Calculations on CH3CH(CH3)OH* → CH3CH(CH3)O* + H* on Mo(110) precovered with 3.6 PF3/nm² (1.12 nm² cell) with rev-vdW-DF2 yield an oxygen-hydrogen distance in the activated complex (bond being broken) of 1.27 Å, a ν‡ (magnitude of the imaginary frequency, fixed slab) of 1364 1/cm, a net QTAIM charge on the adsorbate in the transition state of -0.33 e and a zero-point energy contribution to the forward activation barrier of -0.20 eV. Calculations on the reaction H2O* + Cl* → HCl* + OH* on Ni/Si-terminated NiSi(010) (axes b < a < c) with rev-vdW-DF2 yield an oxygen-hydrogen distance in the activated complex (bond being broken) of 1.29 Å, a dTS(H-Cl), forming bond of 1.51 Å, a ν‡ (magnitude of the imaginary frequency, fixed slab) of 380 1/cm, a net QTAIM charge on the adsorbate in the transition state of -0.76 e and a zero-point energy contribution to the forward activation barrier of -0.12 eV.